- Rh(001)/quartz-type SiO$_2$(0001) stack: r2SCAN+rVV10 with HSE06 band edges electron barrier 2.87 eV
- hexagonal LaCu$_2$(0001)/cubic SrO(100): r2SCAN+rVV10 with HSE06 band edges (remark: this method failed a lab check: a barrier's change between two metals on one substrate) electron barrier 1.47 eV, hole barrier 3.30 eV
- amorphous Al0.8La0.2O1.5 on GaN: r2SCAN with hybrid band edges (remark: a learned potential made the glass; this method failed a lab check: barrier for electrons) electron barrier 2.34 eV
- ZrSe$_3$ monolayer/NbC(100) interface: r2SCAN+rVV10 with HSE06 band edges (remark: the sheet didn't stay whole; this method failed a lab check: a barrier's change between two contacts, against spectra) electron barrier 0.600 eV, hole barrier 0.624 eV
- Cmcm ZrGe2(010) on Fm-3m NaCl(100): r2SCAN+rVV10 with HSE06 band edges (remark: this method failed a lab check: a barrier's change between two metals on one substrate) electron barrier 1.21 eV, hole barrier 5.48 eV
- cubic CoSi$_2$(111)/cubic NaCl(100): r2SCAN+rVV10 with HSE06 band edges (remark: this method failed a lab check: a barrier's change between two metals on one substrate) electron barrier 3.77 eV, hole barrier 2.92 eV
- TaN on ZnS(110): r2SCAN with HSE06 band edges (remark: this method failed a lab check: a barrier's change between two contacts on one III–V crystal; this method failed a lab check: a barrier's change between two nitrides or other such compounds on Si or Ge) electron barrier 1.30 eV, hole barrier 2.06 eV
- hexagonal MnSb(10$\bar{1}$1)/hexagonal MgTe(10$\bar{1}$0): r2SCAN+rVV10 with HSE06 band edges (remark: this method failed a lab check: a barrier's change between two metals on one substrate) electron barrier 1.36 eV, hole barrier 1.75 eV
- Mo(110)/Ca-ended CaZrO$_3$(010) stack: r2SCAN+rVV10 with HSE06 band edges electron barrier 1.34 eV
- face-centered cubic Pt(100)/cubic AlSb(100): r2SCAN+rVV10 with HSE06 band edges (remark: this method failed a lab check: a barrier's change between two metals on one substrate) electron barrier 1.33 eV, hole barrier 0.227 eV [experiment: Pt on AlSb: Schottky barrier for holes 0.58 eV (p-type)]
- BeTe(001)/WSi$_2$ interface: r2SCAN with HSE06 band edges (remark: this method failed a lab check: a barrier's change between two contacts on one III–V crystal; this method failed a lab check: a barrier's change between two nitrides or other such compounds on Si or Ge) electron barrier 1.73 eV, hole barrier 0.680 eV
- α-Al(110)/rhombohedral BaSiF$_6$(11$\bar{2}$0): r2SCAN+rVV10 with HSE06 band edges (remark: this method failed a lab check: a barrier's change between two metals on one substrate) electron barrier 3.32 eV, hole barrier 7.00 eV
- P63/mmc Dy(0001) on Fm-3m SrF2(111): r2SCAN+rVV10 with HSE06 band edges (remark: this method failed a lab check: a barrier's change between two metals on one substrate; 4f levels left out) electron barrier 1.34 eV, hole barrier 7.73 eV
- hexagonal Ru$_7$B$_3$(11$\bar{2}$0)/cubic RbCl(110): r2SCAN+rVV10 with HSE06 band edges (remark: this method failed a lab check: a barrier's change between two metals on one substrate) electron barrier 2.11 eV, hole barrier 4.19 eV
- MAX-phase Zr$_2$InN(0001)/cubic BN(111)A, coincidence cell 3: r2SCAN+rVV10 with HSE06 band edges (remark: this method failed a lab check: a barrier's change between two metals on one substrate) electron barrier 3.00 eV, hole barrier 2.79 eV
- Fm-3m Pt(111) on P63/mmc BN(0001): r2SCAN+rVV10 with HSE06 band edges (remark: this method failed a lab check: a barrier's change between two metals on one substrate) electron barrier 3.75 eV, hole barrier 1.77 eV
- Ir(111)/corundum-type In$_2$O$_3$(0001) stack: r2SCAN+rVV10 with HSE06 band edges electron barrier 0.348 eV
- tetragonal Mo$_3$B$_2$(201)/chalcopyrite CuAlTe$_2$(110): r2SCAN+rVV10 with HSE06 band edges (remark: this method failed a lab check: a barrier's change between two metals on one substrate) electron barrier 1.20 eV, hole barrier 0.913 eV
- cubic Laves phase YPt$_2$(110)/β-Li$_3$Sb(110), coincidence cell 2: r2SCAN+rVV10 with HSE06 band edges (remark: this method failed a lab check: a barrier's change between two metals on one substrate) electron barrier 0.438 eV, hole barrier 0.591 eV
- hexagonal Ti(0001)/cubic AlSb(100), coincidence cell 4: r2SCAN+rVV10 with HSE06 band edges (remark: this method failed a lab check: a barrier's change between two metals on one substrate) electron barrier 0.933 eV, hole barrier 0.621 eV [experiment: Ti on AlSb: Schottky barrier for holes 0.53 eV (p-type)]
- cubic ZrC(100)/B1 CdO(100): r2SCAN+rVV10 with HSE06 band edges (remark: this method failed a lab check: a barrier's change between two metals on one substrate) electron barrier -0.860 eV, hole barrier 1.74 eV
- trigonal SiTe$_2$(0001)/cubic Li$_2$Te(111): r2SCAN+rVV10 with HSE06 band edges (remark: this method failed a lab check: a barrier's change between two metals on one substrate) electron barrier 2.90 eV, hole barrier 0.0233 eV
- P63/mcm Ta5N6(0001) on P-31m SrSb2O6(11-20), fit 3: r2SCAN+rVV10 with HSE06 band edges (remark: this method failed a lab check: a barrier's change between two metals on one substrate) electron barrier 1.97 eV, hole barrier 2.88 eV
- P6/mmm NdGa2(0001) on F-43m GaSb(111)B, fit 4: r2SCAN+rVV10 with HSE06 band edges (remark: this method failed a lab check: a barrier's change between two metals on one substrate; 4f levels left out) electron barrier 0.675 eV, hole barrier -0.0602 eV
- InP(001)/Er interface: r2SCAN with HSE06 band edges (remark: this method failed a lab check: a barrier's change between two contacts on one III–V crystal; this method failed a lab check: a barrier's change between two nitrides or other such compounds on Si or Ge; 4f levels left out) electron barrier -0.0247 eV, hole barrier 1.36 eV
- Fm-3m PtIn2(110) on Fm-3m SrSe(100): r2SCAN+rVV10 with HSE06 band edges (remark: this method failed a lab check: a barrier's change between two metals on one substrate) electron barrier 0.966 eV, hole barrier 1.97 eV
- α-Al(100)/cubic Cu$_3$TaS$_4$(100): r2SCAN+rVV10 with HSE06 band edges (remark: this method failed a lab check: a barrier's change between two metals on one substrate) electron barrier 0.923 eV, hole barrier 1.92 eV
- I4/mcm W5Si3(100) on P63mc AlN(10-10): r2SCAN+rVV10 with HSE06 band edges (remark: this method failed a lab check: a barrier's change between two metals on one substrate) electron barrier 2.48 eV, hole barrier 3.16 eV
- Pm-3m YMg(100) on Pm-3m BaSnO3(100): r2SCAN+rVV10 with HSE06 band edges (remark: this method failed a lab check: a barrier's change between two metals on one substrate) electron barrier -0.570 eV, hole barrier 3.15 eV
- cementite-type Cr$_3$C(010)/cubic Ge(111): r2SCAN+rVV10 with HSE06 band edges (remark: this method failed a lab check: a barrier's change between two metals on one substrate) electron barrier 0.587 eV, hole barrier 0.0835 eV
- full-Heusler Co$_2$FeAl(100)/α-Li$_2$O(111): r2SCAN+rVV10 with HSE06 band edges (remark: this method failed a lab check: a barrier's change between two metals on one substrate) electron barrier 3.25 eV, hole barrier 3.42 eV
- tetragonal MoSi$_2$(001)/trigonal Li$_2$ZrF$_6$(10$\bar{1}$0): r2SCAN+rVV10 with HSE06 band edges (remark: this method failed a lab check: a barrier's change between two metals on one substrate) electron barrier 2.83 eV, hole barrier 6.15 eV